crystal	symmetry	functional	volume [Å3/atom]
Hf12TiN7	R-3	DFT-r2SCAN	15
Ba2YFeO5	P2_1/c	DFT-r2SCAN	17
Li2FePd3	Cmmm	DFT-r2SCAN	13
Rh2HfAl	I4/mmm	DFT-r2SCAN	15
Nb3Cr8Al	R3m	DFT-r2SCAN	13
ErHg2Sn	P4/mmm	r2SCAN+rVV10	23
Zr3PbC	Pm-3m	r2SCAN+rVV10	19
Rh2Cd2B	Cmcm	r2SCANh	14
Ba5Nb5O17	Immm	DFT-r2SCAN	15
SrCoAl4	Pmma	DFT-r2SCAN	19
RuW7S16	Amm2	rev-vdW-DF2	18
RuMo2Se4	P-1	r2SCAN+rVV10	21